Simulation summary

Formula & Space group & System & Theory & Remark & Result \\
\hline
BiSbGa2O6 & Cm & - & HSE06 & - & mean electron mass 0.43 m_e \\
Ti4Co7Ge6 & Im-3m & neutral Ti-on-Co antisite (4-fold site), 34-atom cell, from the pure elements & PET-OMat-S (machine-learned potential) & - & defect formation energy 0.94 eV \\
(100) ZrGaSe surface & P4/nmm, no. 129 & 5.5 Å film & HSE06 & - & work function 3.94 eV \\
Ge7Si6C3 & R3m & - & LDA & - & density of states within about 0.4 eV of the Fermi level 0.120 states/eV per atom \\
Ca$_{2}$Pd$_{3}$Pt$_{3}$Al$_{4}$ & Cmmm, no. 65 & - & TPSS & - & calculated band gap 0.00 eV \\
Rb$_{2}$Cd$_{5}$As$_{4}$ & Cmcm, no. 63 & neutral vacancy on the arsenic sublattice (site 2 of 2), 44-atom cell, from the pure elements & r2SCAN+D4 & doubtful: it includes the strain energy of another functional's geometry & defect formation energy 2.42 eV \\
Sc6C2Bi3 & I4/mmm & - & BEEF-vdW & doubtful: it includes the strain energy of another functional's geometry & energy of formation -0.61 eV/atom \\
PtB (platinum monoboride) & P-3m1, no. 164 & (10-10) surface, 8.0 Å film & r2SCAN+SOC & - & surface energy 1.65 J/m2 \\
CaSc$_{2}$In$_{3}$ & P4/mmm, no. 123 & - & HSE12s & - & density of states within about 0.4 eV of the Fermi level 0.523 states/eV per atom \\
(100) SrAgZn$_{2}$In surface & Imm2, no. 44 & 8.6 Å film & HSE06 & - & calculated band gap 0.00 eV \\
VPd$_{7}$ & I4/mmm, no. 139 & - & SevenNet-l3i5 (machine-learned potential) & - & lowest optical phonon at the zone centre (negative if imaginary) 96.08 cm⁻¹ \\
Hf5Te4 & I4/m & (101) surface, 7.0 Å film & HSE06 & doubtful: it includes the strain energy of another functional's geometry & surface energy 1.09 J/m2 \\
Ti$_{2}$TeSe$_{6}$ & - & antimony-for-tellurium substitution in a sheet, 1 in 5 & HSE06 & doubtful: it includes the strain energy of another functional's geometry & substitution energy -0.58 eV \\
LaAu$_{2}$ & - & (110)-oriented film, about 8 Å thick, with Pt for the outermost Au & r²SCAN & - & density of states within about 0.2 eV of the Fermi level 0.546 states/eV per atom \\
CePt$_{2}$RhB & P4/mmm, no. 123 & - & r²SCAN & - & largest spin moment on one atom 0.598 μB \\
Zr$_{3}$Pd$_{2}$In & P4/mmm, no. 123 & - & r2SCAN+rVV10 & - & energy of formation -0.55 eV/atom \\